DFT results

According to r2SCAN+rVV10, TaPtBe (Pnma) (partner: Cu(111)) has a work of adhesion to Cu(111) by r2SCAN+rVV10 of 3.86 J/m².

At the r2SCAN+rVV10 level, Hf₅ZnB₈ (Pmmm) shows a work of adhesion to Cu(111) by r2SCAN+rVV10 of 3.43 J/m² and a wetting ratio with Cu(111) by r2SCAN+rVV10 of 0.92.

At the r2SCAN+rVV10 level, CoNiSi₄ (R-3m) shows a work of adhesion to Cu(111) by r2SCAN+rVV10 of 2.95 J/m², an energy of the interface with Cu(111) by r2SCAN+rVV10 of 0.64 J/m² and a wetting ratio with Cu(111) by r2SCAN+rVV10 of 0.79.

According to r2SCAN+rVV10, ZrTi₂W₂AlC₄ (P6₃/mmc) (partner: Cu(111)) has a work of adhesion to Cu(111) by r2SCAN+rVV10 of 4.37 J/m².

At the r2SCAN+rVV10 level, Ir4Zn2GaAl (P4/mmm) shows a work of adhesion to Cu(111) by r2SCAN+rVV10 of 3.84 J/m².

At the r2SCAN+rVV10 level, Rh₂ZnGa (Fm-3m) (partner: Cu(111)) shows a work of adhesion to Cu(111) by r2SCAN+rVV10 of 3.20 J/m².

At the r2SCAN+rVV10 level, Ti₉Zn₃Ga₂C₄ (P-6m2) (partner: Cu(111)) shows a work of adhesion to Cu(111) by r2SCAN+rVV10 of 3.80 J/m².

According to r2SCAN+rVV10, Hf3B2N2 (P63/mmc) (partner: Cu(111)) has a work of adhesion to Cu(111) by r2SCAN+rVV10 of 3.19 J/m², a wetting ratio with Cu(111) by r2SCAN+rVV10 of 0.86 and an energy of the interface with Cu(111) by r2SCAN+rVV10 of 1.99 J/m².